Calculated properties

When monoclinic LuScW2N6 (Pc) (gap: HSE06, wavelength: 800, thickness: 500) is calculated with r²SCAN+rVV10 with independent particles and HSE06's gap, at 800 nm, the refractive index at 800 nm, if that lies below the direct gap is 3.63 and the birefringence at 800 nm, if that lies below the direct gap is 0.200.